Computed values

[PBEsol] L11 NiCu, (101̄0) facet, 5.0 Å film: mean distance to the nearest neighbour = 2.407 Å, distance between the film's outermost nuclei = 4.207 Å, shortest distance between two atoms = 2.357 Å
[PBE] strontium copper phosphide (SrCuP) (P6₃/mmc, hexagonal), (112̄0) facet, 4.1 Å film: mean distance to the nearest neighbour = 2.476 Å, distance between the film's outermost nuclei = 2.081 Å, shortest distance between two atoms = 2.223 Å